Calculated properties

According to r²SCAN, a (100)-oriented surface of ordered Cu2Te2.5Se0.5 (No. 59) has a work function of 5.06 eV.

At the r²SCAN level, a (100)-oriented surface of B1 tantalum monocarbide shows an adsorption energy of H by r2SCAN of -0.03 eV.